DFT results

Formula; Symmetry; Method; Cell volume per atom [Å³ per atom]
tetragonal MoZr4Ge3; I4/mcm; DFT (LDA); 18